Computed values

inverse perovskite Ba$_3$PbO in Pm$\bar{3}$m, cubic
functional: DFT (PBEsol)
formation enthalpy: -1.44 eV per atom

γ-Li$_3$VO$_4$, +1.5% uniaxial strain along [001]
functional: PET-OMAD-S+D3(BJ) (machine-learned potential)
E$_{strained}$ − E$_{unstrained}$: 0.395 meV atom⁻¹
stress along the uniaxial loading direction (positive for tension): 0.783 GPa